Formula; Case; Theory; Remark; Result
m-HfO₂ (P21/c); clamped to the polar phase's (001) plane at +1% biaxial strain, in its own lowest orientation; RPA@r2SCAN on r2SCAN+rVV10 geometries; not checked against measurements; energy above the polar Pca2_1 film -42.7 meV per formula unit
W at the Σ11 (332)[1-10] symmetric tilt grain boundary in bcc Mo; one solute atom per 0.93 nm²; DFT (PBEsol); the same calculation in r2SCAN missed its lab check; solute binding energy at the most stable site relative to a substitutional site in bulk Mo, negative if bound 0.01 eV